DFT results

Calculations on Y3N2 (No. 166) with HSE06+D3(BJ) yield a density of states within about 0.2 eV of the Fermi energy of 0.418 states/eV per atom.